crystal	theory	remark	result
decomposition of adsorbed Mo(NH₃)(CO)₃ to adsorbed Mo(NH₃)(CO)₂ and CO over the Mo/N-terminated (001) surface of β-Mo₂N	harmonic transition-state theory on rev-vdW-DF2	this method missed its lab check on barriers; the surface itself rearranges; only an estimate, as no saddle converged	log10 of the reverse rate coefficient in s⁻¹ per surface site at 300 °C, for unit coverages of the reacting species 5.6
the reaction Al(CH3CH(CH2)CH3)3Cl* + Cu* → Al(CH3CH(CH2)CH3)2Cl* + Cu(CH3CH(CH2)CH3)* on Al-terminated θ-CuAl2(001)	harmonic transition-state theory on optB88-vdW//rev-vdW-DF2	the same calculation in rev-vdW-DF2 missed its lab check on barriers; the saddle is only one stage's, and another may be higher; DFT didn't follow the whole path; the saddle is mainly another motion than the bond's breaking	log10 of the reverse rate coefficient in s⁻¹ per surface site at 300 °C, for unit coverages of the reacting species 5.6
SiI₂* → SiI* + I* on Ni/Si-terminated NiSi(111)	harmonic transition-state theory on r²SCAN+rVV10//rev-vdW-DF2	the same calculation in rev-vdW-DF2 missed its lab check on barriers; the saddle has no imaginary mode on a rigid slab; the surface itself rearranges; the barrier may be too low, as DFT didn't follow the whole path	log10 of the reverse rate coefficient in s⁻¹ per surface site at 300 °C, for unit coverages of the reacting species 4.7; common logarithm of the reaction probability per molecule striking the surface from the gas at 300 °C 0.0
decomposition of surface-bound Al(CH₃)₃I to surface-bound Al(CH₃)₂I and CH₃ on aluminum-terminated Al₃Ti(110)	harmonic transition-state theory on optB88-vdW//rev-vdW-DF2	the same calculation in rev-vdW-DF2 missed its lab check on barriers; an adsorbate has partly split; only an estimate, as no saddle converged	log10 of the reverse rate coefficient in s⁻¹ per surface site at 300 °C, for unit coverages of the reacting species 7.1